Compound & Symmetry & Theory & Result \\
\hline
rhombohedral Li$_3$Ce$_3$HfS$_8$ & R$\bar{3}$m, rhombohedral & r²SCAN & main component V$_{zz}$ of the EFG tensor at Li 0.036 ×10²¹ V/m²; electric field gradient asymmetry η at the lithium nucleus 0.62; modulus of the lithium nuclear quadrupole coupling e²Qq/h 0.035 MHz; highest zero-field quadrupole resonance frequency of the Li nuclei 0.018 MHz; main component V$_{zz}$ of the EFG tensor at Hf 0.049 ×10²¹ V/m²; electric field gradient asymmetry η at the hafnium nucleus 0.01 \\
Y2Pt9Sb & P4/mmm & r²SCAN & main component V$_{zz}$ of the EFG tensor at Y 0.64 ×10²¹ V/m²; electric field gradient asymmetry η at the yttrium nucleus 0.00; main component V$_{zz}$ of the EFG tensor at Sb 0.47 ×10²¹ V/m²; electric field gradient asymmetry η at the antimony nucleus 0.00; modulus of the antimony nuclear quadrupole coupling e²Qq/h 6.19 MHz; highest zero-field quadrupole resonance frequency of the Sb nuclei 1.86 MHz \\